Calculated properties

| Formula | Case | Functional | Remark | Result |
|---|---|---|---|---|
| α-cristobalite SiO2(101) with 4.9 single silanols per nm² | reaction O-Hf(OiPr)3* + H2O → O-Hf(OH)(OiPr)2* + iPrOH (co-reactant's ligand exchange; following O-H* + Hf(OiPr)4 → O-Hf(OiPr)3* + iPrOH; the grafted Hf is bonded to one O and one OH of the surface), 1.63 nm² cell | r²SCAN+rVV10 | the reference surface relaxed to a lower form | transition-state interatomic distance of the H–O bond made in the reaction 1.20 angstrom; transition-state interatomic distance of the Hf–O bond made in the reaction 2.19 angstrom; R(O-H) in the transition-state geometry, bond broken 1.23 angstrom; R(Hf-O) in the transition-state geometry, bond broken 2.27 angstrom; lower bound on the magnitude of the imaginary frequency at the transition state 683 cm⁻¹ |
| hydroxylated monoclinic HfO2(-111), with 2.3 terminal OH and 2.3 bridging OH per nm² | reaction OH* + aniline → NHPh* + H2O (surface group's replacement), 1.31 nm² cell | r²SCAN+rVV10 | - | transition-state interatomic distance of the H–O bond made in the reaction 1.05 angstrom; transition-state interatomic distance of the Hf–N bond made in the reaction 2.27 angstrom; R(N-H) in the transition-state geometry, bond broken 1.68 angstrom; R(Hf-O) in the transition-state geometry, bond broken 2.23 angstrom; lower bound on the magnitude of the imaginary frequency at the transition state 47 cm⁻¹ |
| amorphous Al₂O₃ with 7.2 OH/nm² | reaction HCOOH → O2CH* + H* (by O-H scission), slab cell with a surface area of 1.11 nm² | r²SCAN+rVV10 | one patch of a glass that a learned potential made; the slab has a lower form | d_TS(H–O) of the bond formed in the reaction 1.22 angstrom; d_TS(O–Al) of the bond formed in the reaction 1.91 angstrom; O–H separation at the saddle point for the bond that breaks 1.23 angstrom; lower bound on ν_imag of the transition state 554 cm⁻¹ |